{"formula": "amorphous InGaZnO4 generated with a cooling rate of 270 K/ps", "case": "O atom (bonded to 1 In and 3 Zn; 3.24 Å from the defect) at an O vacancy (charge 0; the missing O was bonded to 2 Ga and 1 Zn; nearest metals Zn at 1.6 Å, Ga at 1.8 Å, Ga at 1.8 Å, Zn at 3.2 Å and In at 3.4 Å)", "xc": "HSE06 on r2SCAN geometries", "remark": "such values missed their lab check; a learned potential made the glass", "C_Q (e²qQ/h) of ¹⁷O [MHz]": 1.48}